Relaxed structures from a DFT study of these cases:
- an antiparallel bilayer of CdI2-type CaCl2 in AbC AcB stacking; sites lettered from the bottom, anions in capitals
- an antiparallel bilayer of CdI2-type CaCl2 midway between AbC AcB and AbC BaC stacking; sites lettered from the bottom, anions in capitals
- an antiparallel bilayer of CdI2-type CaCl2 in AbC CbA stacking; sites lettered from the bottom, anions in capitals
- an antiparallel bilayer of CdI2-type CaCl2 sliding from AbC AcB to AbC BaC stacking; sites lettered from the bottom, anions in capitals
- an antiparallel bilayer of CdI2-type CaCl2 with its upper layer shifted 1/6 of the cell's long diagonal from AbC CbA stacking; sites lettered from the bottom, anions in capitals
- an antiparallel bilayer of CdI2-type CaCl2 with its upper layer shifted 5/12 of the cell's long diagonal from AbC CbA stacking; sites lettered from the bottom, anions in capitals

They can include metastable forms, forms that only their symmetry keeps from distorting, and reference structures, such as a clean host or a free molecule. Many lattices were held, and may come from another functional.

A free-standing sheet (2 Ca and 4 Cl atoms), relaxed in r2SCAN+rVV10:
6
Lattice="3.5289 -2.0374 0 3.5289 2.0374 0 0 0 23" pbc="T T F"
Cl 0 0 6.816
Ca 2.353 0 8.229
Cl 4.705 0 9.642
Cl 4.705 0 13.358
Ca 2.353 0 14.771
Cl 0 0 16.184

A free-standing sheet (2 Ca and 4 Cl atoms), relaxed in r2SCAN+rVV10 with the layers' lateral shift held:
6
Lattice="3.5289 -2.0374 0 3.5289 2.0374 0 0 0 23" pbc="T T F"
Cl 0.004 0 6.963
Ca 2.354 0 8.375
Cl 4.7 0 9.787
Cl 5.887 0 13.214
Ca 3.528 0 14.625
Cl 1.172 0 16.037

A free-standing sheet (2 Ca and 4 Cl atoms), relaxed in r2SCAN+rVV10:
6
Lattice="3.5289 -2.0374 0 3.5289 2.0374 0 0 0 23" pbc="T T F"
Cl 0 0 7.214
Ca 2.353 0 8.627
Cl 4.705 0 10.036
Cl 0 0 12.966
Ca 4.705 0 14.372
Cl 2.353 0 15.785

A free-standing sheet (2 Ca and 4 Cl atoms), relaxed in r2SCAN+rVV10 with the layers' lateral shift held:
6
Lattice="3.5289 -2.0374 0 3.5289 2.0374 0 0 0 23" pbc="T T F"
Cl 7.055 0 7.166
Ca 2.351 0 8.578
Cl 4.709 0 9.988
Cl 0.585 0 13.013
Ca 5.294 0 14.421
Cl 2.943 0 15.834

A free-standing sheet (2 Ca and 4 Cl atoms), relaxed in r2SCAN+rVV10 with the layers' lateral shift held:
6
Lattice="3.5289 -2.0374 0 3.5289 2.0374 0 0 0 23" pbc="T T F"
Cl 0 0 7.131
Ca 2.352 0 8.544
Cl 4.706 0 9.953
Cl 1.177 0 13.047
Ca 5.881 0 14.456
Cl 3.529 0 15.869

A free-standing sheet (1 Ca and 2 Cl atoms), relaxed in r2SCAN+rVV10:
3
Lattice="3.5289 -2.0374 0 3.5289 2.0374 0 0 0 23" pbc="T T F"
Cl 0 0 10.087
Ca 2.353 0 11.5
Cl 4.705 0 12.913

A free-standing sheet (2 Ca and 4 Cl atoms), relaxed in rev-vdW-DF2:
6
Lattice="3.5297 -2.0379 0 3.5297 2.0379 0 0 0 23" pbc="T T F"
Cl 0 0 6.831
Ca 2.353 0 8.246
Cl 4.706 0 9.661
Cl 4.706 0 13.339
Ca 2.353 0 14.754
Cl 0 0 16.169

A free-standing sheet (2 Ca and 4 Cl atoms), relaxed in rev-vdW-DF2 with the layers' lateral shift held:
6
Lattice="3.5297 -2.0379 0 3.5297 2.0379 0 0 0 23" pbc="T T F"
Cl 0.004 0 6.967
Ca 2.355 0 8.381
Cl 4.7 0 9.795
Cl 5.888 0 13.205
Ca 3.528 0 14.619
Cl 1.172 0 16.033

A free-standing sheet (2 Ca and 4 Cl atoms), relaxed in rev-vdW-DF2:
6
Lattice="3.5297 -2.0379 0 3.5297 2.0379 0 0 0 23" pbc="T T F"
Cl 0 0 7.207
Ca 2.353 0 8.621
Cl 4.706 0 10.033
Cl 0 0 12.969
Ca 4.706 0 14.378
Cl 2.353 0 15.793

A free-standing sheet (2 Ca and 4 Cl atoms), relaxed in rev-vdW-DF2 with the layers' lateral shift held:
6
Lattice="3.5297 -2.0379 0 3.5297 2.0379 0 0 0 23" pbc="T T F"
Cl 7.057 0 7.159
Ca 2.352 0 8.573
Cl 4.71 0 9.986
Cl 0.585 0 13.015
Ca 5.295 0 14.426
Cl 2.944 0 15.841

A free-standing sheet (2 Ca and 4 Cl atoms), relaxed in rev-vdW-DF2 with the layers' lateral shift held:
6
Lattice="3.5297 -2.0379 0 3.5297 2.0379 0 0 0 23" pbc="T T F"
Cl 0 0 7.128
Ca 2.353 0 8.543
Cl 4.707 0 9.954
Cl 1.178 0 13.046
Ca 5.882 0 14.457
Cl 3.529 0 15.872

A free-standing sheet (1 Ca and 2 Cl atoms), relaxed in rev-vdW-DF2:
3
Lattice="3.5297 -2.0379 0 3.5297 2.0379 0 0 0 23" pbc="T T F"
Cl 0 0 10.085
Ca 2.353 0 11.5
Cl 4.706 0 12.915

A free-standing sheet (1 Ca and 2 Cl atoms), relaxed in rev-vdW-DF2:
3
Lattice="3.505 -2.0379 0 3.505 2.0379 0 0 0 17" pbc="T T F"
Cl 7.006 0 7.078
Ca 2.337 0 8.5
Cl 4.677 0 9.922

A free-standing sheet (2 Ca and 4 Cl atoms), relaxed in optB86b-vdW:
6
Lattice="3.5212 -2.033 0 3.5212 2.033 0 0 0 23" pbc="T T F"
Cl 0 0 6.837
Ca 2.347 0 8.255
Cl 4.695 0 9.674
Cl 4.695 0 13.326
Ca 2.347 0 14.745
Cl 0 0 16.163

A free-standing sheet (2 Ca and 4 Cl atoms), relaxed in optB86b-vdW with the layers' lateral shift held:
6
Lattice="3.5212 -2.033 0 3.5212 2.033 0 0 0 23" pbc="T T F"
Cl 0.005 0 6.974
Ca 2.349 0 8.392
Cl 4.688 0 9.809
Cl 5.875 0 13.191
Ca 3.519 0 14.608
Cl 1.169 0 16.026

A free-standing sheet (2 Ca and 4 Cl atoms), relaxed in optB86b-vdW:
6
Lattice="3.5212 -2.033 0 3.5212 2.033 0 0 0 23" pbc="T T F"
Cl 0 0 7.206
Ca 2.347 0 8.625
Cl 4.695 0 10.039
Cl 0 0 12.962
Ca 4.695 0 14.375
Cl 2.347 0 15.793

A free-standing sheet (2 Ca and 4 Cl atoms), relaxed in optB86b-vdW with the layers' lateral shift held:
6
Lattice="3.5212 -2.033 0 3.5212 2.033 0 0 0 23" pbc="T T F"
Cl 7.039 0 7.16
Ca 2.346 0 8.578
Cl 4.699 0 9.994
Cl 0.584 0 13.007
Ca 5.283 0 14.421
Cl 2.937 0 15.84

A free-standing sheet (2 Ca and 4 Cl atoms), relaxed in optB86b-vdW with the layers' lateral shift held:
6
Lattice="3.5212 -2.033 0 3.5212 2.033 0 0 0 23" pbc="T T F"
Cl 0 0 7.129
Ca 2.347 0 8.548
Cl 4.696 0 9.963
Cl 1.175 0 13.037
Ca 5.868 0 14.452
Cl 3.521 0 15.871

A free-standing sheet (1 Ca and 2 Cl atoms), relaxed in optB86b-vdW:
3
Lattice="3.5212 -2.033 0 3.5212 2.033 0 0 0 23" pbc="T T F"
Cl 0 0 10.081
Ca 2.347 0 11.5
Cl 4.695 0 12.919

A free-standing sheet (1 Ca and 2 Cl atoms), relaxed in optB86b-vdW:
3
Lattice="3.4965 -2.033 0 3.4965 2.033 0 0 0 17" pbc="T T F"
Cl 6.99 0 7.074
Ca 2.331 0 8.5
Cl 4.666 0 9.926

A free-standing sheet (2 Ca and 4 Cl atoms), relaxed in LDA:
6
Lattice="3.4518 -1.9929 0 3.4518 1.9929 0 0 0 23" pbc="T T F"
Cl 0 0 6.946
Ca 2.301 0 8.338
Cl 4.602 0 9.731
Cl 4.602 0 13.269
Ca 2.301 0 14.662
Cl 0 0 16.054

A free-standing sheet (2 Ca and 4 Cl atoms), relaxed in LDA with the layers' lateral shift held:
6
Lattice="3.4518 -1.9929 0 3.4518 1.9929 0 0 0 23" pbc="T T F"
Cl 0.003 0 7.078
Ca 2.302 0 8.469
Cl 4.599 0 9.861
Cl 5.757 0 13.139
Ca 3.451 0 14.531
Cl 1.148 0 15.922

A free-standing sheet (2 Ca and 4 Cl atoms), relaxed in LDA:
6
Lattice="3.4518 -1.9929 0 3.4518 1.9929 0 0 0 23" pbc="T T F"
Cl 0 0 7.335
Ca 2.301 0 8.727
Cl 4.602 0 10.117
Cl 0 0 12.885
Ca 4.602 0 14.272
Cl 2.301 0 15.664

A free-standing sheet (2 Ca and 4 Cl atoms), relaxed in LDA with the layers' lateral shift held:
6
Lattice="3.4518 -1.9929 0 3.4518 1.9929 0 0 0 23" pbc="T T F"
Cl 6.901 0 7.284
Ca 2.3 0 8.676
Cl 4.606 0 10.067
Cl 0.573 0 12.934
Ca 5.178 0 14.324
Cl 2.878 0 15.716

A free-standing sheet (2 Ca and 4 Cl atoms), relaxed in LDA with the layers' lateral shift held:
6
Lattice="3.4518 -1.9929 0 3.4518 1.9929 0 0 0 23" pbc="T T F"
Cl 0 0 7.251
Ca 2.301 0 8.643
Cl 4.603 0 10.034
Cl 1.151 0 12.966
Ca 5.753 0 14.357
Cl 3.452 0 15.749

A free-standing sheet (1 Ca and 2 Cl atoms), relaxed in LDA:
3
Lattice="3.4518 -1.9929 0 3.4518 1.9929 0 0 0 23" pbc="T T F"
Cl 0 0 10.108
Ca 2.301 0 11.5
Cl 4.602 0 12.892

A free-standing sheet (1 Ca and 2 Cl atoms), relaxed in LDA:
3
Lattice="3.4276 -1.9929 0 3.4276 1.9929 0 0 0 17" pbc="T T F"
Cl 6.851 0 7.1
Ca 2.285 0 8.5
Cl 4.574 0 9.9

A free-standing sheet (2 Ca and 4 Cl atoms), relaxed in r2SCAN+rVV10 with the layers' lateral shift held:
6
Lattice="3.5289 -2.0374 0 3.5289 2.0374 0 0 0 23" pbc="T T F"
Cl 3.529 2.032 7.056
Ca 2.352 -0.002 8.468
Cl 4.706 0.008 9.879
Cl 1.177 0.502 13.121
Ca 5.881 0.512 14.532
Cl 3.529 0.515 15.944
